amorphous GaF3, reaction Ga(hfac)3* → Ga vacancy + Ga(hfac)3(g) at a top Ga atom (originally bonded to 5 F), 1.39 nm² cell by rev-vdW-DF2//r2SCAN+rVV10 (remark: not checked against measurements; a state may be metastable; crowded by its periodic images; one site of one small amorphous model) -> etch product desorption energy 0.76 eV
interstitial H in amorphous InGaZnO4 of low density (4.75 g/cm³), mean over O sites bonded to 2 In + 2 Zn by r2SCAN meta-GGA (remark: a learned potential made the glass; not checked against measurements) -> energy offset from the mean O site, q = +1 -0.08 eV
amorphous HfO2 on monolayer MoS2, O atom (bonded to 2 Hf at 1.97 to 1.98 Å with an angle of 133°; 2.2 Å into the amorphous HfO2 from the interface) in a stack by r2SCAN ΔSCF on HSE06+D3(BJ) geometries (remark: atoms' shifts narrowly missed their lab check; one small model of the interface) -> O 1s binding energy shift relative to the average inside the amorphous HfO2 -0.86 eV
an isolated pair of neutral Li and Sc atoms, lowest electronic state found, classical scattering by the repulsive part of the potential, by centre-of-mass energy by scalar-relativistic ωB97M-V (remark: not checked against measurements) -> momentum-transport cross section for collisions at 100 eV 1.66 Å², momentum-transport cross section for collisions at 300 eV 0.759 Å², momentum-transport cross section for collisions at 1000 eV 0.292 Å², momentum-transport cross section for collisions at 3000 eV 0.0999 Å²
solid Ni(C12H28NP2SeTe)2 (C12H28NP2SeTe has SMILES CC(C)P(=[Se])(N=P([Te-])(C(C)C)C(C)C)C(C)C), molecular solid, P-1, 1 f.u. per primitive cell by r2SCAN-D4//rev-vdW-DF2 (remark: the same calculation in rev-vdW-DF2 missed its lab check on differences between like compounds) -> electronic energy change on sublimation (no vibrational terms) 194.0 kJ/mol, molar sublimation enthalpy Δ_subH_m(298 K) 192.2 kJ/mol, dispersion component (D4) of the static energy of sublimation 138.6 kJ/mol
CH3CH2CH2CH/Ru(10-11) adsorption system by RPBE//rev-vdW-DF2 (remark: the same calculation in rev-vdW-DF2 missed its lab check; some starts fell apart, so it may be short-lived) -> reaction energy of formation from gaseous CH4 and gaseous H2 3.12 eV
ZrO2 (amorphous), one Kr atom, single-cell bottleneck in a ring containing 5 zirconium and 5 oxygen atoms, center-to-nearest-atom distance 1.78 Å in the pristine glass, closest approach 2.50 Å between Kr and O by r2SCAN on r2SCAN+rVV10 geometries (remark: not checked against measurements; a learned potential made the glass; bonds of the glass change; a lower path may be missing) -> permeation barrier (highest point on the lowest-barrier path through the glass, relative to the free gas) 6.90 eV, diffusion activation energy E_D (maximum along the most favourable pathway through the glass, measured from the most stable site) 4.56 eV
bare anatase TiO2(101), ordered monolayer of the alcohol C12H26O (R-OH → RO* + H*, R = dodecyl, H* on a surface anion) by optB88-vdW on rev-vdW-DF2 geometries (remark: this kind of calculation missed its lab check; at one density or more, protons moved, so the layer isn't quite the equation's product) -> most favourable monolayer density in terms of energy per molecule (of 2.58, 3.45 and 5.17) 5.17 molecules/nm²
gas-phase reaction [ZnMeCl]2 → 2 ZnMeCl by a collision-limit estimate on ωB97M-V//PBE0-D3(BJ) (remark: not checked against measurements) -> log10(k∞,max/s⁻¹) at 200 °C 8.7, log10(k∞,max/s⁻¹) at 300 °C 10.0, log10(k∞,max/s⁻¹) at 400 °C 10.9
O interstitial in an amorphous In-Ga mixed oxide (In:Ga = 1:2 by moles of metal), at a site where it rests at charge 0 as a peroxide ion, with O bonded to Ga at 1.95 Å, In at 2.31 Å, In at 2.54 Å, and O bonded to In at 2.19 Å, In at 2.22 Å, In at 2.49 Å by HSE06 hybrid DFT (remark: a learned potential made the glass; not checked against measurements, and a related check on crystals missed; a single hole may be bound too weakly; one site in one model) -> (0/−1) acceptor level below the conduction band 1.48 eV, (−1/−2) double acceptor level below the conduction band 1.34 eV, (0/−1) acceptor level above the valence band 1.41 eV, (−1/−2) double acceptor level above the valence band 1.55 eV
5-layer stack of WS2 in AbA BcB AbA BcB CbC stacking, stacking order: bottom → top, anions: uppercase by HSE06 on r2SCAN+rVV10 geometries (remark: not checked against measurements) -> change in average atomic-site electrostatic potential from layer 1 to layer 2 (numbered from the bottom up) -41.3 mV, change in average atomic-site electrostatic potential from layer 2 to layer 3 (numbered from the bottom up) 48.9 mV, change in average atomic-site electrostatic potential from layer 3 to layer 4 (numbered from the bottom up) -49.6 mV, change in average atomic-site electrostatic potential from layer 4 to layer 5 (numbered from the bottom up) -6.8 mV
gas-phase ion-pair formation e⁻ + InH3(PMe3) → InH2(PMe3)⁺ + H⁻ + e⁻ by B2GP-PLYP-D3(BJ)//ωB97X-D3(BJ) (remark: not checked against measurements) -> thermodynamic threshold (T = 0 K) 7.72 eV
Si(111), with one H on each top Si atom, etch step (*Si)SiHF2 → *SiH + SiF2(g) (SiF2 leaving), 1.15 nm² cell by rev-vdW-DF2//r2SCAN+rVV10 (remark: r2SCAN+rVV10 missed its lab check on barriers) -> barrier height 2.13 eV, activation energy of the reverse reaction, measured from the adsorbed products 0.85 eV
N on O's site in amorphous Ga-Zn oxide (Ga:Zn = 5:1), charge -1, as a nitride ion, with N bonded to Ga at 1.82 Å, Ga at 1.84 Å, Ga at 1.86 Å by r2SCAN meta-GGA (remark: a learned potential made the glass) -> harmonic wavenumber of the highest localised defect vibration (host immobilised) 800 1/cm, AIM charge q(N) of that atom -1.64 e
β-Ga2O3, chromium at the gallium position (CrGa), Wyckoff position 4i, 6-fold coordinated by O at 2.00 Å on average, chemical potentials chosen to minimize the formation energy, μ_Cr = -1.09 eV and μ_Ga = -0.17 eV referenced to the elements by r2SCAN with HSE06 band edges (remark: a lower state may be missing; the defect may not keep this charge in a larger cell; an unsure finite-size correction; not checked against measurements) -> E_f(q = +3, E_F = E_VBM) -2.14 eV
gas-phase dissociative electron attachment e⁻ + RuCpMe(CO) → RuCpMe⁻ + CO by PBE0-D3(BJ)//ωB97X-D3(BJ) (remark: not checked against measurements; a ground state's spin is unsure) -> thermodynamic threshold (T = 0 K) 1.72 eV
dissociative electron attachment to gas-phase AsO2 yielding O⁻ and AsO by r2SCAN-D4//ωB97X-D3(BJ) (remark: not checked against measurements) -> thermodynamic threshold (T = 0 K) 2.43 eV
amorphous HfO2 film surface with an areal OH density of 6.7/nm², reaction O-H* + HfCl4 → O-HfCl3* + HCl at a full inhibitor layer of bis(dimethylamino)dimethylsilane (bound by SiMe2(NMe2)2 + H* → SiC4H12N* + C2H7N; 1.7 per nm²), lateral cell area: 1.19 nm² by r2SCAN+rVV10 (remark: not checked against measurements; one patch of a glass that a learned potential made) -> transition-state energy referenced to the reactants at infinite separation -0.73 eV, activation barrier relative to the adsorbed state 1.46 eV, TS energy on the inhibited surface relative to that on the uninhibited surface, each at its best site 0.91 eV
bare, unpassivated (110) RuAl, C atom (bonded to H, 2 C and Ru; C-C 1.42 to 1.43 Å, C-Ru 2.22 Å; one of 3 alike) of intact adsorbed Ru(EtCp)2, adsorbed at an areal density of 1.00/nm² by PBEsol ΔSCF on r2SCAN+rVV10 geometries (remark: not checked against measurements; partly dissociated, with a bond stretched by over 18%; at best metastable, as a reacted form is lower; a charge-transfer final state, so the main line may lie higher) -> C 1s BE shift from Ru(EtCp)2 vapor (reference atom: C bonded to H, 2 C and Ru, with heavy neighbors at 1.43, 1.43 and 2.18 Å), with the work function of the surface before adsorption added -0.26 eV
SiBr3N(CH3)2 on Si-terminated tetragonal WSi2(112) by detailed balance with unit sticking on optB88-vdW//rev-vdW-DF2 (remark: the same calculation in rev-vdW-DF2 missed its lab check on binding energies) -> log10 of the desorption rate constant in s⁻¹ at 200 °C 7.7, log10 of the desorption rate constant in s⁻¹ at 300 °C 9.6, log10 of the desorption rate constant in s⁻¹ at 400 °C 11.0
Si–O bond cleavage in Si(OH)3-OHf(OH)3 (hafnium silicate cluster model) by HF with H3O⁺ in aqueous solution, explicit solvation by 3 extra waters, 1 molar etchant in preassociated form, associative channel by ωB97M-V/SMD//B3LYP-D4 (remark: this method missed its lab check; a structure keeps a stray imaginary mode; includes the metal's uptake of water; the metal may hold too few waters; forms with a further bridge, which can be much lower, were left out) -> electronic energy of TS1 (Si–F bond formation and H transfer) relative to the separated reactants -151.3 kJ/mol
V [Im-3m, #229], N at a vacancy trap site, N coordination: 5 V, incl. E_f(vacancy), N source: NH3, H2 released by RPBE on rescaled r2SCAN geometries (remark: not checked against measurements; run without spin, though r2SCAN would give the crystal moments; a site further from the vacancy may bind it more) -> E_sol (no ZPE) 0.79 eV, zero-point-corrected dissolution energy (zero-point term from r²SCAN) 0.39 eV
unpassivated germanium (100) in the p(2×2) tilted-dimer structure, O atom (bonded to 2 Ge of the surface) of reacted O2 (split into 2 × O (on Ge)), adsorbed at an areal density of 0.78/nm² by PBEsol ΔSCF on r2SCAN+rVV10 geometries (remark: not checked against measurements; other products may be lower) -> O 1s binding energy shift relative to O bonded to 2 H in gas-phase H2O -5.24 eV
amorphous mixed oxide of indium, gallium and zinc in the atomic proportions 1:3:6, Ga atom (neighbours O at 1.82, 1.83 and 1.91 Å; H at 1.60 Å; nearest metal Zn at 2.97 Å; 1.6 Å from the defect) at interstitial H (charge -1; as H on metal; nearest metals Ga at 1.6 Å, Zn at 2.0 Å, Zn at 2.1 Å, Zn at 3.2 Å and Zn at 3.3 Å) by LAK ΔSCF on r2SCAN geometries (remark: not checked against measurements; a learned potential made the glass; usually not the lowest form at this charge; without the cell's charged background, about 0.2 eV higher per unit of positive charge) -> Ga 2p core-level binding energy shift relative to the Ga average in the defect-free film -0.15 eV
β-Ga2O3 (C2/m) with I on 2.78% of the O sites (1.6×10²¹ cm⁻³), periodic array of neutral dopants, site beside 3 Ga (1 of them tetrahedral), at the undoped r2SCAN lattice, no spin-orbit coupling by LAK on r2SCAN geometries (remark: not checked against measurements; forms that distort the whole host were lower) -> electron Fermi energy (E_F − E_c) with the donors replaced by host atoms and their electrons compensated by jellium 1.343 eV
GaAl7N8 [Cm], interstitial W, an ordered alloy by HSE06 hybrid DFT (remark: a lower state may be missing; this method missed its lab check on levels) -> no-phonon line energy for hole trapping by the defect in charge state +1 2.92 eV, relaxation energy for hole capture in charge state +1 0.91 eV, PL peak position for radiative hole capture by the +1 charge state 2.01 eV, emission bandwidth at 300 K for hole capture by a center of charge +1 0.62 eV
Mo((CH3)3CN)2(NH2) adsorbed on Mo/N-terminated β-Mo2N(001) by rev-vdW-DF2 (remark: the program warned about an electronic state) -> shortest Mo-Mo bond length at the adsorbate/surface interface 2.70 Å, d(N_ads–Mo_surf), shortest 2.03 Å, d_C–C of the adsorbed species 1.54 Å, max. Mo-N bond length (adsorbate) 2.12 Å, max. C-N bond length (adsorbate) 1.47 Å
SiCl2(a) → SiCl(a) + Cl(a) on Ti5Si3(0001)-Si/Ti by RPBE//rev-vdW-DF2 (remark: the program warned about an electronic state; its magnetic state may differ from rev-vdW-DF2's; the barrier may be too low, as DFT didn't follow the whole path; the saddle is mainly another motion than the bond's breaking) -> forward barrier E_a,fwd, referenced to the adsorbed reactant 0.44 eV
P-doped SiGe (F-43m, 7.3×10²⁰ cm⁻³, 3.12% of Ge sites substituted), chemically ordered alloy, periodic neutral impurities, r2SCAN lattice of the undoped host, spin-orbit coupling neglected by TASK on r2SCAN geometries (remark: not checked against measurements) -> electron Fermi energy (E_F − E_c) with the donors replaced by host atoms and their electrons compensated by jellium 0.239 eV
amorphous mixed oxide of indium, gallium and zinc in the atomic proportions 1:2:1, O atom (bonded to 2 In and 1 Ga; 3.70 Å from the defect) at an O vacancy (charge +2; the missing O was bonded to 2 In and 1 Ga; nearest metals In at 2.4 Å, Ga at 2.6 Å, Ga at 2.8 Å, In at 3.0 Å and Ga at 3.2 Å) by LAK on r2SCAN geometries (remark: such values missed their lab check; a learned potential made the glass) -> ¹⁷O QCC (C_Q) 3.84 MHz
[ZrF3(OH)2(H2O)]⁻ in aqueous solution, singlet with an octahedral ligand arrangement by ωB97M-V/SMD//B3LYP-D4 with no outer waters -> minimum Zr–F Wiberg bond order 0.57, largest Zr–F Wiberg bond order 0.60, smallest WBI between Zr and coordinated OH⁻ 0.74, greatest Wiberg bond index from Zr to a hydroxido ligand 0.82, WBI(Zr–OH₂) 0.25
C2H5* dissociation to CH3* + CH2* on NbSi2(10-12)-Si by r2SCAN+rVV10//rev-vdW-DF2 (remark: the same calculation in rev-vdW-DF2 missed its lab check; the surface itself rearranges) -> forward barrier E_a,fwd, referenced to the adsorbed reactant 1.89 eV